Calculated properties

crystal, symmetry, method, result, measured
K2Si2O5·3H2O, "R32, no. 155", r²SCAN+rVV10, density ρ 2.23 g/cm3; E_hull (compound itself excluded from the hull) 71 meV atom⁻¹; atomization energy per atom 4.55 eV atom⁻¹, -
Ta2CuB2, "P4/mbm, no. 127", DFT-r2SCAN, density ρ 13.14 g/cm3; E_hull (compound itself excluded from the hull) 159 meV atom⁻¹; atomization energy per atom 6.99 eV atom⁻¹; density of states at the Fermi energy 0.24 per eV per atom, -
Sr3LaScN4, C2/c, DFT-r2SCAN, density ρ 4.77 g/cm3; E_hull (compound itself excluded from the hull) 51 meV atom⁻¹; atomization energy per atom 4.76 eV atom⁻¹, -
GeTaWS7, Pmc21, r²SCAN+rVV10, density ρ 5.64 g/cm3; E_hull (compound itself excluded from the hull) 254 meV atom⁻¹; atomization energy per atom 4.76 eV atom⁻¹; density of states at the Fermi energy 0.32 per eV per atom, -
LaSi3As5, "P1, no. 1", r²SCAN+rVV10, density ρ 4.62 g/cm3; E_hull (compound itself excluded from the hull) 113 meV atom⁻¹; atomization energy per atom 4.16 eV atom⁻¹, -
Mo4TcO14, "R-3m, no. 166", r²SCAN+U, density ρ 4.18 g/cm3; E_hull (compound itself excluded from the hull) 15 meV atom⁻¹; density of states at the Fermi energy 0.06 per eV per atom, -
GaHfF7, P21/c, r²SCAN+rVV10, density ρ 5.90 g/cm3; E_hull (compound itself excluded from the hull) 11 meV atom⁻¹; atomization energy per atom 5.36 eV atom⁻¹, -
ZnGa2O2, "Pnnm, no. 58", r²SCAN+rVV10, density ρ 5.54 g/cm3; E_hull (compound itself excluded from the hull) 205 meV atom⁻¹; atomization energy per atom 3.93 eV atom⁻¹, -
Ni2ZrO4, "Pc, no. 7", r²SCAN+U, density ρ 6.20 g/cm3; E_hull (compound itself excluded from the hull) 64 meV atom⁻¹, -
LiHgIn3Bi4, "P-43m, no. 215", r²SCAN+rVV10, density ρ 7.48 g/cm3; E_hull (compound itself excluded from the hull) 38 meV atom⁻¹; atomization energy per atom 2.36 eV atom⁻¹; density of states at the Fermi energy 0.06 per eV per atom, -
inverse perovskite Sr3PbO, -, r²SCAN+rVV10, density ρ 5.94 g/cm3; E_hull (compound itself excluded from the hull) -55 meV atom⁻¹; atomization energy per atom 4.05 eV atom⁻¹; density of states at the Fermi energy 0.00 per eV per atom, -
Cr2SnO5, "Cmcm, no. 63", r²SCAN+U+rVV10, density ρ 5.34 g/cm3; E_hull (compound itself excluded from the hull) 122 meV atom⁻¹, -
NaFeSe2, R3, r²SCAN+rVV10, density ρ 3.64 g/cm3; E_hull (compound itself excluded from the hull) 113 meV atom⁻¹; atomization energy per atom 3.52 eV atom⁻¹, -
SbB2O3F3, "P-1, no. 2", r²SCAN+rVV10, density ρ 3.82 g/cm3; atomization energy per atom 5.48 eV atom⁻¹, -
BaGa4O7, "Pm, no. 6", DFT-r2SCAN, density ρ 5.64 g/cm3; atomization energy per atom 5.06 eV atom⁻¹, -
Tl2Hg3Te4, "P2_1, no. 4", r²SCAN+rVV10, density ρ 8.70 g/cm3; atomization energy per atom 2.08 eV atom⁻¹, -
BeSiN2, Cm, DFT-r2SCAN, density ρ 3.23 g/cm3; atomization energy per atom 5.87 eV atom⁻¹, "BeSiN2 (wurtzite, P63mc): density 3.24 g/cm³ (calculated from lattice parameters, X-ray)"
LuNi3H, "Pm-3m, no. 221", DFT-r2SCAN, density ρ 10.65 g/cm3; E_hull (compound itself excluded from the hull) 143 meV atom⁻¹; atomization energy per atom 4.40 eV atom⁻¹; density of states at the Fermi energy 0.22 per eV per atom, -
ordered Mg0.6Zn0.4O, "Cmcm, no. 63", DFT-r2SCAN, density ρ 4.24 g/cm3; E_hull (compound itself excluded from the hull) 62 meV atom⁻¹; atomization energy per atom 4.60 eV atom⁻¹, -
AgInGe2As4, I-4, DFT-r2SCAN, density ρ 5.57 g/cm3; E_hull (compound itself excluded from the hull) 45 meV atom⁻¹; atomization energy per atom 3.16 eV atom⁻¹; density of states at the Fermi energy 0.00 per eV per atom, -
Na3Os2Sb5, "R-3m, no. 166", DFT-r2SCAN, density ρ 6.96 g/cm3; E_hull (compound itself excluded from the hull) 234 meV atom⁻¹; atomization energy per atom 3.28 eV atom⁻¹; density of states at the Fermi energy 0.27 per eV per atom, -
Ag2Ir2O5, C2/m, DFT-r2SCAN, density ρ 8.40 g/cm3; E_hull (compound itself excluded from the hull) 197 meV atom⁻¹; atomization energy per atom 4.28 eV atom⁻¹, -
P4O10, R3, DFT-r2SCAN, density ρ 2.11 g/cm3; E_hull (compound itself excluded from the hull) 60 meV atom⁻¹; atomization energy per atom 5.03 eV atom⁻¹, "P4O10 (H-form, R3c): density 2.3 g/cm³; P4O10 (phase not stated): cohesive energy 6734.3 kJ/mol (enthalpy of atomisation at 298 K)"
ScW, "P4/nmm, no. 129", DFT-r2SCAN, density ρ 9.35 g/cm3; E_hull (compound itself excluded from the hull) 60 meV atom⁻¹; atomization energy per atom 5.94 eV atom⁻¹; density of states at the Fermi energy 0.62 per eV per atom, -
Zn3ScN3, "P6_3/mmc, no. 194", DFT-r2SCAN, density ρ 5.90 g/cm3; atomization energy per atom 3.91 eV atom⁻¹, -
Sc2MoN, "R-3m, no. 166", DFT-r2SCAN, density ρ 5.47 g/cm3; E_hull (compound itself excluded from the hull) 280 meV atom⁻¹; atomization energy per atom 5.44 eV atom⁻¹; density of states at the Fermi energy 0.78 per eV per atom, -
MgGa2GeO6, "Imma, no. 74", DFT-r2SCAN, density ρ 5.36 g/cm3; E_hull (compound itself excluded from the hull) 45 meV atom⁻¹; atomization energy per atom 5.01 eV atom⁻¹, -
VSbF8, "P2_1/c, no. 14", r²SCAN+rVV10, density ρ 3.91 g/cm3; E_hull (compound itself excluded from the hull) 45 meV atom⁻¹; atomization energy per atom 4.26 eV atom⁻¹, -
LaYNiS5, "C2/m, no. 12", r²SCAN+rVV10, density ρ 4.49 g/cm3; E_hull (compound itself excluded from the hull) 99 meV atom⁻¹; atomization energy per atom 5.25 eV atom⁻¹, -
Rh2Al2Bi, "I4/mmm, no. 139", r²SCAN+rVV10, density ρ 9.24 g/cm3; E_hull (compound itself excluded from the hull) 53 meV atom⁻¹; atomization energy per atom 5.21 eV atom⁻¹; density of states at the Fermi energy 0.25 per eV per atom, -
ZnGa2TiO6, Pna21, DFT-r2SCAN, density ρ 5.59 g/cm3; E_hull (compound itself excluded from the hull) 55 meV atom⁻¹; atomization energy per atom 5.24 eV atom⁻¹, -
Mo2CoNiPt3, "P2_1/m, no. 11", DFT-r2SCAN, density ρ 15.21 g/cm3; E_hull (compound itself excluded from the hull) 42 meV atom⁻¹; atomization energy per atom 5.61 eV atom⁻¹; density of states at the Fermi energy 0.60 per eV per atom, -